Calculated properties

BaNi2As2 (C2/m), (001) surface, 11.7 Å film by PBEsol -> average nearest-neighbor distance 2.482 Å, geometric slab thickness excluding atomic radii 10.67 Å, minimum interatomic distance 2.259 Å
Pd₃B (001) (Pnma, No. 62), d_slab = 12.1 Å by PBEsol -> computed electronic band gap 0.00 eV [experiment: bulk Pd3B (Pnma): band gap = 0 eV (metallic, no gap)]
Na2Zn (I4/mcm), (101) surface, 11.2 Å film by PBE+D3(BJ) -> near-Fermi-level density of states (DOS, window half-width ≈ 0.2 eV) 0.476 states/eV per atom
zinc-blende InSb (F-43m), (110) surface, 9.4 Å film by PBE -> computed electronic band gap 0.70 eV [experiment: bulk InSb (cubic, F-43m): band gap = 0.18 eV (300 K)]
ordered Ge₁.₅Si₁.₅N₄ (P6̄, No. 174), substitutional antimony impurity at the germanium site, 11.1% Sb substitution by PBE -> a 7.956 Å, cell length c 3.042 Å, doped-site bond distance d_avg, averaged over the 4 nearest neighbours 2.063 Å, lattice volume change on a per-atom basis 2.208 %
ordered Sn₀.₅Ge₁.₅SiN₄ (Pm, No. 6), substitutional carbon impurity at the nitrogen site (site 7 of 8), sublattice concentration 1/16 by PBEsol -> net magnetic moment of the simulation cell (spin only) 1 Bohr magnetons, maximum local spin moment 0.384 Bohr magnetons
L12 Ag3Mg (Pm-3m), (111) surface, 7.2 Å film by PBE (remark: doubtful: the k-mesh, or the interpolation on it, may be too coarse) -> surface formation energy 0.78 J/m2
Pt (Fm-3m), (001) surface, 21.8 Å film by SevenNet-l3i5 (machine-learned potential) -> surface formation energy 1.63 J/m2 [experiment: Pt (Fm-3m): mean surface energy = 2.28 J/m² (polycrystal)]
thallium bismuth sulfide (112̄0) (R3̄m, No. 166), d_slab = 8.2 Å by rSCAN (remark: doubtful: it includes the strain energy of another functional's geometry) -> surface formation energy 0.26 J/m2
manganese disulfide (001) (Pa3̄, No. 205), d_slab = 11.0 Å by LDA -> total magnetic moment per atom 0.66 μB per atom
indium nitride (110) (F4̄3m, No. 216), d_slab = 14.3 Å by LDA (VWN) -> computed smallest direct gap 0.280 eV [experiment: bulk InN (zincblende, F-43m): band gap = 0.61 eV (direct)]
W2Ag (Fmmm), (010) surface, 6.6 Å film by EAM (force field) -> surface formation energy 1.86 J/m2
ordered W₀.₅Mo₀.₅Si₂ (P2, No. 3), substitutional gallium impurity at the silicon site (site 4 of 8), sublattice concentration 1/24 by PET-OMat-S (machine-learned potential) -> substitutional energy 0.27 eV
ordered Sn₀.₅Si₀.₂₅Ge₀.₂₅O₂ (Immm, No. 71) by LDA -> electron band mass 0.24 mₑ
Ga₃PSb₂ (100) (Imm2, No. 44), d_slab = 4.2 Å by PBEsol -> surface formation energy 0.50 J/m2
Rb₂MoAgCl₆ (Fm3̄m, No. 225), neutral molybdenum antisite on the chlorine site, 30-atom supercell by PBEsol (remark: doubtful) -> net magnetic moment of the simulation cell (spin only) 7.997 Bohr magnetons, maximum local spin moment 2.442 Bohr magnetons
Nb3Te4 (P63/m), (0001) surface, 3.7 Å film by PET-OMAD-S (machine-learned potential) -> surface formation energy 0.63 J/m2
TaNbAsP (Imm2), (100) surface, 10.2 Å film by SevenNet-l3i5 (machine-learned potential) -> surface formation energy 2.17 J/m2
ordered Sn₀.₅Ge₀.₅ (P4/nmm, No. 129) by PBE -> a 3.715 Å, cell length c 6.935 Å
Hf₃Sb (0001) (P6₃/mmc, No. 194), d_slab = 5.1 Å by PBE -> average nearest-neighbor distance 3.003 Å, geometric slab thickness excluding atomic radii 3.096 Å, minimum interatomic distance 2.958 Å
KCNS (Pbcm), (010) surface, 9.9 Å film by r2SCAN+rVV10 -> E_vac − E_CBM 1.53 eV
TiTaSi₄ (F222, No. 22) by revPBE -> near-Fermi-level density of states (DOS, window half-width ≈ 0.4 eV) 0.285 states/eV per atom
Cs₃Rb₂Ca₂As₃ (Imm2, No. 44) by PBE -> average volume per atom 39.3 Å³/atom
cadmium germanium nitride (P3m1, No. 156) by MACE-MPA-0 (machine-learned potential) -> average volume per atom 14.0 Å³/atom